Simulation summary

With harmonic transition-state theory on r²SCAN+rVV10//rev-vdW-DF2, we obtain for Al–acac bond breaking (Al(acac)Cl* → AlCl* + acac*) on the Al/Co-terminated CoAl(110) slab (acac: acetylacetonate) (remark: the same calculation in rev-vdW-DF2 missed its lab check on barriers; DFT didn't follow the whole path; the slab's lower magnetic state isn't used) a lg(k$_{rev}$/s⁻¹) at 300 °C, site-normalised, unit coverages of 10.0. Calculations on the S-O pair (S$_{C}$–O$_{i}$) in 4H-SiC (4H polytype, charge 0, Cs symmetry, local vibrational mode: the 2nd highest of 2, in a phonon gap) with DFT (r2SCAN) (remark: its lab check passed, but had no case like this; the structure may be metastable in r2SCAN) yield a harm. freq. of 696 cm⁻¹ and a ¹⁸O-labelled mode wavenumber in the harmonic approximation (label replacing the ¹⁶O of the defect) of 686 cm⁻¹. With r²SCAN+rVV10, we obtain for the ligand transfer O* + NbF5 → O-NbF4* + F*, which hands F to a top Hf atom (originally bonded to 5 O) on amorphous HfO$_{2}$ at zero adsorbate coverage (cell area 1.19 nm²) (remark: not checked against measurements; a higher saddle may lie on the way; one patch of a glass that a learned potential made) an E$_{TS}$ relative to the separated reactants of -3.33 eV and a reverse activation barrier, E$_{a}$,rev of 0.13 eV. Calculations on Cu on a lattice site in cubic C in Fd$\bar{3}$m (charge +1, spin 1, about C3v symmetry, nucleus: C with 4 C at 1.52 to 1.55 Å and 1 Cu at 2.48 Å, 2.48 Å from the atom with the most spin, mean of 3 alike) with hybrid DFT (HSE06) yield a smallest-magnitude principal value of the ¹³C hyperfine tensor of -5.38 MHz, a ¹³C hyperfine principal value A$_{2}$ (intermediate in magnitude) of -7.68 MHz, a largest-magnitude principal value of the ¹³C hyperfine tensor of -8.31 MHz and a core contribution to A$_{iso}$(¹³C) of 0.33 MHz.